Calculated properties

PBE predicts that Cu3ZnPd2 [P-3m1] (remark: doubtful: it includes the strain energy of another functional's geometry) has an energy of mixing from CuZn and CuPd in the Pm-3m structure of -62.10 meV/atom.